Calculated properties

yttrium monocarbide (YC) (space group C2/m), (010) facet, thickness t = 8.7 Å; PBEsol; work function φ: 3.22 eV
Hf2N4NbTi(11-20) (space group R3m), thickness t = 7.8 Å; r²SCAN+D3(BJ); work function φ: 3.42 eV
AuGa, (10-10)-oriented film, thickness of about 10 Å, with substitution of the outermost Ga by Si; BEEF-vdW; work function φ: 4.91 eV
HfVS2Se2, neutral V vacancy in a sheet, 36-atom cell; r2SCAN; work function φ: 5.93 eV
Ni2TaTe3, atomically thin sheet; WC; work function φ: 4.54 eV
InN2SbTi4(11-20) (space group P-6m2), thickness t = 7.9 Å; HSE06; work function φ: 3.66 eV
La2PtPd2 (space group Immm), (001) surface, 12.1 Å film; HSE12s+SOC; work function φ: 2.31 eV
MoNi2Al (space group P4/mmm), (110) surface, 5.7 Å film; r²SCAN+rVV10; work function φ: 4.64 eV
Al2HfTa2(101) (space group P4/mbm), thickness t = 10.8 Å; r²SCAN+SOC; work function φ: 3.89 eV
LaCoPdP2 (space group P4/nmm), (110) surface, 8.2 Å film; PBEsol; work function φ: 4.02 eV
SmCu2Sn2 (space group P4/nmm), (100) surface, 4.4 Å film; r2SCAN; work function φ: 4.20 eV
aluminum (Al) (space group R-3m), (0001) facet, thickness t = 14.0 Å; SCAN+rVV10; work function φ: 4.05 eV; vs expt.: Al (fcc, Fm-3m): work function = 4.08 eV
BaIn (space group Cmcm), (010) surface, 18.7 Å film; r2SCAN; work function φ: 2.07 eV
RhPdAs, (10-10) film, about 11 Å thick (on the ordered crystal's own axes), with Pt for the outermost Pd; PBEsol; work function φ: 5.09 eV
hexagonal magnesium diboride(10-11), thickness t = 10.6 Å; PBEsol; work function φ: 3.61 eV
Al2CuSc3, (101)-oriented film, ~12 Å slab cut parallel to {310} of the cubic parent structure, with In occupying the outermost Al sites; r2SCAN; work function φ: 3.54 eV
AgAuSc, (110)-oriented film, thickness of about 7 Å, with substitution of the outermost Ag by Cd; HISS; work function φ: 4.37 eV
Ag3Au4La2, (001)-oriented film, thickness: approx. 7 Å, indexing: ordered cell, substitution: Pt for outermost Au; PBEsol; work function φ: 4.01 eV
CaCu2Al2 (space group P4/nmm), (100) surface, 6.2 Å film; LDA; work function φ: 3.84 eV
Ni3W(0001) (space group P6_3/mmc), thickness t = 4.2 Å; PBEsol; work function φ: 5.16 eV
AgAuNi2Sn4(010) (space group C2/m), thickness t = 4.1 Å; BEEF-vdW; work function φ: 4.55 eV
RuV5W4(110) (space group P4/mmm), thickness t = 8.6 Å; AM05; work function φ: 4.36 eV
GaPt4Sc5(110) (space group P4/mmm), thickness t = 4.6 Å; PBEsol; work function φ: 3.68 eV
Au6MgZn5(001) (space group Immm), thickness t = 13.1 Å; HSE06; work function φ: 4.75 eV
MnFe2Pt8 (space group C2/m), (001) surface, 11.8 Å film; HSE06; work function φ: 4.85 eV
Mg5Zn4(100) (space group I4/mmm), thickness t = 8.7 Å; BEEF-vdW; work function φ: 3.64 eV
Co2CuF8Sr(010) (space group Cmmm), thickness t = 3.6 Å; PBEsol; work function φ: 5.21 eV
FeGaIrTi(110) (space group F-43m), thickness t = 4.2 Å; HSE06 (remark: doubtful: this k-mesh is coarse for a metal); work function φ: 4.41 eV
NpS (space group Fm-3m), (110) surface, 9.6 Å film; LDA; work function φ: 3.01 eV
Co4CuSc5(110) (space group P4/mmm), thickness t = 6.5 Å; r2SCAN; work function φ: 3.86 eV
Au2InZr3(110) (space group P4/mmm), thickness t = 8.7 Å; HSEsol; work function φ: 3.95 eV
NiPdSn, (010)-oriented film, thickness: approx. 9 Å, indexing: ordered cell, substitution: Au for outermost Pd; HSE06; work function φ: 4.54 eV